Computed values

## hydroxylated monoclinic HfO2(-111) surface with 2.3 terminal and 2.3 bridging OH groups per nm², reaction O-H* + RuCp2 → O-Ru(C5H5)* + CpH (RuCp2 = bis(cyclopentadienyl)ruthenium), cell footprint 1.31 nm²
rev-vdW-DF2//r2SCAN+rVV10 results
remark: r2SCAN+rVV10 missed its lab check on barriers; the reference surface relaxed to a lower form
activation barrier relative to the adsorbed state: 1.81 eV
energy of the transition state with respect to the separated reactants: 1.16 eV